DFT results

Mg3Cd2ZnSe6 (space group Cm) | LDA | arithmetic mean of the Voigt and Reuss shear moduli 15.51 GPa | E_Hill 42.76 GPa | ν_VRH 0.378
Nb5MoN6 (space group P-6m2) | PET-MAD-S 1.6 (machine-learned potential) | arithmetic mean of the Voigt and Reuss shear moduli 167.8 GPa | E_Hill 410.2 GPa | elastic stiffness constant C11 467.5 GPa | elastic stiffness constant C12 181.3 GPa | elastic stiffness constant C13 85.19 GPa | elastic stiffness constant C33 576.7 GPa
SrBaF2I2 (space group Imma) | PET-MAD-S 1.6 (machine-learned potential) (remark: doubtful: it relaxed to a cell whose proportions differ from the given one's by over 8%) | arithmetic mean of the Voigt and Reuss shear moduli 15.87 GPa | E_Hill 39.79 GPa | highest zone-center phonon frequency of the computed cell 287.5 cm^-1 | ΔE_mix vs. P4/nmm BaFI and P4/nmm SrFI 11.80 meV/atom | ν_VRH 0.254 | speed of sound (longitudinal, polycrystalline) 3.081 km/s
HfCaNP (space group R3m) | PET-OMat-S (machine-learned potential) | arithmetic mean of the Voigt and Reuss shear moduli 67.22 GPa | E_Hill 168.2 GPa | elastic stiffness constant C11 185.0 GPa | elastic stiffness constant C12 72.66 GPa | elastic stiffness constant C13 71.32 GPa | elastic stiffness constant C33 212.8 GPa
Al5Ni (space group P2/m) | EAM (force field) | arithmetic mean of the Voigt and Reuss shear moduli 36.76 GPa | E_Hill 97.92 GPa | ν_VRH 0.332 | speed of sound (longitudinal, polycrystalline) 6.342 km/s | speed of sound (shear waves, polycrystal) 3.181 km/s | elastic Debye temperature θD 433.1 K
PtZrS2Se2 (space group Pm) | PBE+D3(BJ) | arithmetic mean of the Voigt and Reuss shear moduli 26.27 GPa | E_Hill 65.55 GPa | ν_VRH 0.247
Cd2STe (space group P3m1) | PBE | arithmetic mean of the Voigt and Reuss shear moduli 13.72 GPa | E_Hill 37.07 GPa | elastic stiffness constant C11 60.27 GPa | elastic stiffness constant C12 33.51 GPa | elastic stiffness constant C13 28.39 GPa | elastic stiffness constant C33 71.72 GPa
tantalum metal (Ta) (space group Im-3m) | EAM (force field) | arithmetic mean of the Voigt and Reuss shear moduli 68.18 GPa | E_Hill 182.9 GPa | elastic stiffness constant C11 261.0 GPa | elastic stiffness constant C12 158.1 GPa | elastic stiffness constant C44 82.33 GPa | ν_VRH 0.342 [experiment: shear modulus = 69 GPa (bcc (A2)), Young's modulus = 190 GPa (wire, 0.08 mm diameter), C11 = 261 GPa (bcc, single crystal, 300 K, adiabatic), C12 = 157 GPa (bcc), C44 = 81.8 GPa (single crystal, 298 K), Poisson's ratio = 0.35 (annealed)]